Simulation summary

We ran DFT (PBE) on antimony on the germanium site (site 2 of 6) in Ge3Si3Sn2 (P1) (1 in every 12 substituted) (remark: doubtful: it includes the strain energy of another functional's geometry) and found that its substitution energy is 0.6 eV.
When a (010) slab of Si2WZr (Pmc21) (20.0 Å thick) is calculated with DFT (PBE), the theoretical electronic band gap is 0.0 eV.
When GeMg2N4Sn (Pc) is calculated with PET-MAD-S 1.6 (machine-learned potential), the formation energy per atom is -0.6 eV/atom.
We ran DFT (PBE) on a (100) slab of orthorhombic B2Ru (11.4 Å thick) and found that its vacuum work function is 5.0 eV.
We ran DFT-LDA on Bi2S3Sb2Se2Te (Pm) and found that its harmonic average of the effective mass of holes over crystal directions is 0.509 m_e.
We ran DFT (PBEsol) on hexagonal GePd2 and found that its formation energy per atom is -0.6 eV/atom.
When a neutral Te-on-Se antisite (site 1 of 2) in CsRbTeSe4 (Cm) (28-atom cell, from the pure elements) is calculated with PET-MAD-S 1.6+D3(BJ) (machine-learned potential), the energy of formation is 0.2 eV.
When a (11-20) slab of MoN (P63/mmc) (7.1 Å thick) is calculated with DFT (PBE), the vacuum work function is 4.2 eV. In experiments on MoN (phase not stated), the work function is 5.33 eV (capacitor top electrode material).
When a (010) slab of AsCd (Pbca) (3.9 Å thick) is calculated with PET-OMat-S (machine-learned potential), the surface energy γ is 0.3 J/m^2.
We ran r2SCAN meta-GGA on a (111) slab of CaCl2 (Fm-3m) (11.5 Å thick) and found that its surface energy γ is 0.2 J/m^2.
We ran DFT (PBE) on the (110) surface of PtNiGeSi (P4mm) (4.7 Å film) and found that its N(E) within ~0.2 eV of E_F is 0.307 states/eV per atom.
When a sheet of MoTe4W (C2/m) (1-layer-thick film) is calculated with PET-OMAD-S (machine-learned potential) (remark: doubtful: it includes the strain energy of another functional's geometry), the formation energy per atom is -0.1 eV/atom.